1. C12H10Br2N2Zn in P-1, no. 2: r²SCAN+rVV10 average Bader volume of N 13.7 Å^3, average Bader volume of H 6.4 Å^3, average Bader volume of Zn 12.7 Å^3, average Bader volume of C 10.5 Å^3, average Bader volume of Br 40.2 Å^3
2. WMo3Se2S6 in P-6m2: r²SCAN+rVV10 average Bader volume of W 12.9 Å^3, average Bader volume of Mo 12.8 Å^3, average Bader volume of Se 22.9 Å^3, average Bader volume of S 21.2 Å^3
3. C28H28Cl2Sn2 in P-1: r²SCAN+rVV10 average Bader volume of Sn 18.3 Å^3, average Bader volume of C 11.8 Å^3, average Bader volume of H 6.7 Å^3, average Bader volume of Cl 33.4 Å^3
4. CoGeMnRh in F-43m, no. 216: DFT (r2SCAN) average Bader volume of Mn 10.0 Å^3, average Bader volume of Co 11.6 Å^3, average Bader volume of Rh 16.3 Å^3, average Bader volume of Ge 13.3 Å^3
5. Ag4BiMg5 in P4/mmm, no. 123: DFT (r2SCAN) average Bader volume of Mg 6.8 Å^3, average Bader volume of Ag 31.1 Å^3, average Bader volume of Bi 39.4 Å^3
6. nitinol in P-3, no. 147: DFT (r2SCAN) average Bader volume of Ti 10.2 Å^3, average Bader volume of Ni 16.4 Å^3
7. barium hexafluoroarsenate in P-1, no. 2: r²SCAN+rVV10 average Bader volume of Ba 22.8 Å^3, average Bader volume of As 5.1 Å^3, average Bader volume of F 13.5 Å^3
8. TbCoSi in Pnma: DFT (r2SCAN) average Bader volume of Tb 16.2 Å^3, average Bader volume of Co 15.1 Å^3, average Bader volume of Si 18.7 Å^3
9. potassium hexahydridoplatinate in Fm-3m, no. 225: DFT (r2SCAN) average Bader volume of K 21.7 Å^3, average Bader volume of Pt 20.9 Å^3, average Bader volume of H 11.0 Å^3
10. Al2Cs2S10Si3 in Fdd2, no. 43: r²SCAN+rVV10 average Bader volume of Cs 38.6 Å^3, average Bader volume of Al 5.3 Å^3, average Bader volume of Si 5.8 Å^3, average Bader volume of S 33.6 Å^3
11. CFe2Pr2Si2 in C2/m, no. 12: DFT (r2SCAN) average Bader volume of Pr 20.0 Å^3, average Bader volume of Fe 13.7 Å^3, average Bader volume of Si 21.1 Å^3, average Bader volume of C 13.5 Å^3
12. Cs3TcF7 in P4/mbm: DFT (r2SCAN) average Bader volume of Cs 35.1 Å^3, average Bader volume of Tc 10.3 Å^3, average Bader volume of F 16.0 Å^3
13. C2Nb4SnZn in P-6m2, no. 187: DFT (r2SCAN) average Bader volume of Nb 14.0 Å^3, average Bader volume of Zn 19.4 Å^3, average Bader volume of Sn 23.4 Å^3, average Bader volume of C 11.4 Å^3
14. Ag2Zn3 in I4/mmm, no. 139: DFT (r2SCAN) average Bader volume of Ag 17.6 Å^3, average Bader volume of Zn 13.7 Å^3
15. C2H3CdCl2N3S in P2_1/c, no. 14: r²SCAN+rVV10 average Bader volume of Cd 15.6 Å^3, average Bader volume of C 8.2 Å^3, average Bader volume of N 14.0 Å^3, average Bader volume of H 4.2 Å^3, average Bader volume of S 22.8 Å^3, average Bader volume of Cl 30.5 Å^3
16. C4H14CdCl2N2O5S in P2_1, no. 4: r²SCAN+rVV10 average Bader volume of N 10.8 Å^3, average Bader volume of H 4.3 Å^3, average Bader volume of Cd 15.3 Å^3, average Bader volume of C 7.7 Å^3, average Bader volume of O 17.0 Å^3, average Bader volume of S 3.5 Å^3
17. ErGe2Ir in Immm, no. 71: DFT (r2SCAN) average Bader volume of Er 15.6 Å^3, average Bader volume of Ir 22.7 Å^3, average Bader volume of Ge 18.1 Å^3
18. alpha-molybdenum digermanide: DFT (r2SCAN) average Bader volume of Mo 15.3 Å^3, average Bader volume of Ge 15.9 Å^3
19. MnIn2SnBr6 in P21/c: r²SCAN+U+rVV10 average Bader volume of Mn 12.4 Å^3, average Bader volume of In 29.7 Å^3, average Bader volume of Sn 23.0 Å^3, average Bader volume of Br 35.9 Å^3
20. AlCa2Ge3Ni4 in P-4m2, no. 115: DFT (r2SCAN) average Bader volume of Ca 12.9 Å^3, average Bader volume of Ni 17.0 Å^3, average Bader volume of Al 9.1 Å^3, average Bader volume of Ge 19.3 Å^3
21. Ba2MgAg3Al4 in P-4m2: DFT (r2SCAN) average Bader volume of Ba 27.2 Å^3, average Bader volume of Mg 8.9 Å^3, average Bader volume of Ag 30.9 Å^3, average Bader volume of Al 22.1 Å^3
22. Br6In2Np in P2_1/c, no. 14: r²SCAN+U average Bader volume of In 32.0 Å^3, average Bader volume of Np 19.4 Å^3, average Bader volume of Br 40.2 Å^3
23. Ir7Ni2Sr3 in R-3m, no. 166: DFT (r2SCAN) average Bader volume of Sr 15.9 Å^3, average Bader volume of Ni 11.6 Å^3, average Bader volume of Ir 20.1 Å^3
24. F6NaPu2 in I4/mmm, no. 139: r²SCAN+U average Bader volume of Na 8.6 Å^3, average Bader volume of Pu 19.9 Å^3, average Bader volume of F 15.0 Å^3
25. Ca3CuGa3Sn2 in P-62m, no. 189: DFT (r2SCAN) average Bader volume of Ca 14.3 Å^3, average Bader volume of Cu 20.1 Å^3, average Bader volume of Ga 23.2 Å^3, average Bader volume of Sn 35.4 Å^3
26. I6NaTl5 in C2/m, no. 12: r²SCAN+rVV10 average Bader volume of Na 10.7 Å^3, average Bader volume of Tl 33.6 Å^3, average Bader volume of I 51.1 Å^3
27. BrFeI2 in Imm2, no. 44: r²SCAN+U+rVV10 average Bader volume of Fe 12.5 Å^3, average Bader volume of I 43.3 Å^3, average Bader volume of Br 37.6 Å^3
28. Pt5InP in P4/mmm: DFT (r2SCAN) average Bader volume of Pt 17.3 Å^3, average Bader volume of In 12.8 Å^3, average Bader volume of P 10.8 Å^3
29. Zr5Co19P12 in P-62m: DFT (r2SCAN) average Bader volume of Zr 12.6 Å^3, average Bader volume of Co 10.5 Å^3, average Bader volume of P 13.9 Å^3
30. CuNiZn4 in C2/m, no. 12: DFT (r2SCAN) average Bader volume of Ni 12.6 Å^3, average Bader volume of Cu 12.8 Å^3, average Bader volume of Zn 12.6 Å^3
31. Bi5ISr8 in I-4, no. 82: r²SCAN+rVV10 average Bader volume of Sr 22.3 Å^3, average Bader volume of Bi 58.1 Å^3, average Bader volume of I 51.2 Å^3
32. AlCrMnV in F-43m, no. 216: DFT (r2SCAN) average Bader volume of V 11.4 Å^3, average Bader volume of Cr 14.4 Å^3, average Bader volume of Mn 16.1 Å^3, average Bader volume of Al 10.4 Å^3